| Formula | Space group | Case | Theory | Remark | Result |
|---|---|---|---|---|---|
| rhombohedral BaPbI | #166 | - | LDA | doubtful: it includes the strain energy of another functional's geometry | energy of formation -1.28 eV/atom |
| hexagonal Ti4MgSiC2 | #187 | - | PET-OMAD-S (machine-learned potential) | - | energy of formation -0.71 eV/atom |
| Lu3Si5N9O | Pbcm | - | HSE06 | - | calculated band gap 4.06 eV |
| tetragonal CHN | I4mm | at 1.5 GPa | rVV10 | - | lowest optical phonon at the zone centre (negative if imaginary) 255.5 cm⁻¹ |
| tetragonal Fe6TlGe | #123 | - | HSE06 | doubtful: it relaxed to a cell whose proportions differ from the given one's by over 8% | calculated band gap 0.00 eV |
| double perovskite Sr2CoNbO6 | #225 | - | PET-MAD-S 1.6 (machine-learned potential) | - | volume 11.7 Å³/atom |
| WNiCoCu | F-43m | - | LDA | - | mean Fermi velocity 1.773 10⁵ m/s |
| tetragonal Ca5Tl4Sn | #123 | - | PBEsol | - | energy of formation -0.53 eV/atom |
| orthorhombic Hf4TiMo | #38 | - | optB88-vdW | - | calculated band gap 0.00 eV |
| monoclinic Hf2TiTe6 | #12 | - | rev-vdW-DF2 | - | density of states within about 0.2 eV of the Fermi level 0.362 states/eV per atom |
| tetragonal Pd2AgSn | #123 | - | r2SCAN | - | volume 16.9 Å³/atom |
| monoclinic TiHfZrTaSe8 | #8 | at 2 GPa | BEEF-vdW | - | density of states within about 0.4 eV of the Fermi level 0.369 states/eV per atom |